First-principles data

crystal, space group, theory, remark, result
TiTcIrSn, F-43m, HSE06, -, calculated smallest direct gap 0.95 eV; bandgap calculated with spin–orbit coupling (SOC) 0.79 eV; calculated minimum direct band gap with spin-orbit coupling 0.97 eV
MgZr2Ru5Si2, P4/mbm, r2SCAN, -, EFG asymmetry parameter η at the Si site 0.06
tetragonal Pt5Ag2Zn, "I4/mmm, No. 139", r2SCAN, -, nearest-neighbour spacing d(Pt–Pt) 2.71 Å; nearest-neighbour bond length d(Pt–Zn) 2.71 Å; nearest-neighbour spacing d(Ag–Ag) 2.80 Å
SrZnSn3, I4mm, r2SCAN, "metallic, and in good metals electrons carry most of the heat", B/G 5.17; v_l 3.12 km s⁻¹; transverse elastic wave velocity v_t 1.23 km s⁻¹; mean sound velocity v_m 1.39 km s⁻¹; Debye characteristic temperature 137 K; minimum lattice thermal conductivity κ_min 0.34 W m-1 K-1
orthorhombic NiGeAs, "Pmn2_1, No. 31", r2SCAN, -, unscreened Drude plasma frequency ħω_p 3.91 eV; smallest eigenvalue of the unscreened plasma frequency tensor 2.43 eV; lowest-energy plasmon 19.34 eV; percentage of solar radiation absorbed by an opaque slab 44 %; fraction of daylight transmitted by a 10-nm-thick film 14 %; width of the photon-energy range with hyperbolic dispersion 0.38 eV
tetragonal Sr(NH2)2, "I4_1/amd, No. 141", r2SCAN, -, V_zz(Sr) -3.96 ×10²¹ V/m²; EFG asymmetry parameter η at the Sr site 0.00; Sr quadrupolar coupling magnitude 29.2 MHz; maximum strontium nuclear quadrupole resonance (NQR) frequency 4.86 MHz; V_zz(N) -7.75 ×10²¹ V/m²; EFG asymmetry parameter η at the N site 0.80
orthorhombic CoMnCrO4, "Imma, No. 74", r2SCAN+U, -, V_zz(Co) -0.84 ×10²¹ V/m²; EFG asymmetry parameter η at the Co site 0.11; Co quadrupolar coupling magnitude 8.56 MHz; maximum cobalt nuclear quadrupole resonance (NQR) frequency 1.83 MHz; V_zz(Mn) 0.33 ×10²¹ V/m²; EFG asymmetry parameter η at the Mn site 0.41
orthorhombic Ta3NiB7, "Cmcm, No. 63", r2SCAN, -, ⟨q_Bader⟩(Ta) 1.58 e; ⟨q_Bader⟩(Ni) 0.19 e; ⟨q_Bader⟩(B) -0.70 e